Computed values

When O vacancy with added H near the amorphous HfO2/amorphous SiO2 interface (at a depth of 2.0 Å in amorphous HfO2 from interface 1) is calculated with HSE06 hybrid DFT (remark: one site in one model; a metastable level; the passivant doesn't stay bonded at the defect; a nearby site is lower; a lower state of another sort isn't counted; this method missed its lab check), the transition level above valence band of amorphous HfO2 (+2/+1) is 1.05 eV. When O vacancy with added H near the amorphous HfO2/amorphous Al2O3 interface (at a depth of 0.9 Å in amorphous Al2O3 from interface 1) is calculated with r2SCAN meta-GGA (remark: one site in one model; a metastable level in HSE06; the glass itself may hold the carrier; includes a wider rearrangement of the stack; the same calculation in HSE06 missed its lab check), the transition level above valence band of amorphous HfO2 (0/-1) is 3.69 eV.